[r2SCAN+rVV10] H/Si(110) (H-capped everywhere but the reacting site), band of the Si-H stretch of SiH bonded to three Si (one mode per cell) at the reacting site after the step NH3(g) → NH2* + H* (at two bonded surface atoms (bare Si and bare Si)), 1.3 nm² cell (remark: not checked against measurements; this method's intensities are noisy on Si and Ge, and weak ones by twofold or more; the product may have lower forms): IR intensity per cell with the field normal to the surface = 9.0 km/mol